Calculated properties

Task: estimate the LAK on r2SCAN geometries result for an O atom (bonded to 2 Ga and 1 Zn; 2.31 Å from the defect) at an O vacancy (charge 0; the missing O was bonded to 2 Ga and 1 Zn; nearest metals Ga at 1.4 Å, Zn at 1.4 Å, Ga at 2.1 Å, Zn at 3.5 Å and Zn at 3.6 Å) in amorphous InGaZnO4 cooled from the melt at 3 K/ps (remark: such values missed their lab check; a learned potential made the glass).
Answer: quadrupole coupling C_Q of ¹⁷O -5.94 MHz